Simulation summary

Formula & Symmetry & Method & Remark & Mixing energy relative to Sc$_2$O$_2$ClBr and In$_2$O$_2$ClBr in the Pmm2 structure [meV/atom] \\
\hline
ScInO$_2$ClBr & Pmm2, #25 & SCAN+rVV10 & doubtful: it includes the strain energy of another functional's geometry & 35.46 \\